Computed values

Formula	System	Functional	Remark	Result
Si dangling bond with two Si and one O back bonds near the Si(001)/HfO$_2$ interface	0.4 Å into the Si from interface 1, the upper (001) face of Si against HfO2, total charge 0, reaction: Si-H → H in one of that atom's back bonds	HISS + transition-state theory with a kT/h prefactor	one path at one site in one model; the same calculation in HSE06 missed its lab check	log10(k$_f$/s⁻¹) with zero-point energy correction at 125 °C -13.5; log10(k$_f$/s⁻¹) with zero-point energy correction at 400 °C -2.5
Ge•(O₂Ge) dangling bond near the Ge(001)/GeO$_2$ boundary in interface model 2	1.1 Å into the amorphous GeO2 from interface 1, total charge 0, reaction: Ge• + NH3 → Ge-NH2 + H	HSE06 + transition-state theory with a kT/h prefactor	one path at one site in one model; the bonds that change differ from those named; the released atom ends up bonded, not free; a carrier stays in the bands, so the reacting atoms have another charge; not checked against measurements	log10(k$_f$/s⁻¹) with zero-point energy correction at 125 °C -4.5; log10(k$_f$/s⁻¹) with zero-point energy correction at 400 °C 2.8; zero-point-corrected log10 of the reverse reaction rate in s⁻¹ at 125 °C 1.2; zero-point-corrected log10 of the reverse reaction rate in s⁻¹ at 400 °C 6.2
an N vacancy near the interface of HfO2 on GaN(0001)	6.2 Å into the GaN from interface 2, the N face, (000-1), of GaN against HfO2, total charge +2, reaction: H in the N vacancy → the vacancy + H on a nearby anion	HISS + transition-state theory with a kT/h prefactor	one path at one site in one model; an end point may not be fully relaxed; a higher saddle may be missing; not checked against measurements	log10(k$_f$/s⁻¹) with zero-point energy correction at 125 °C -18.7; log10(k$_f$/s⁻¹) with zero-point energy correction at 400 °C -5.5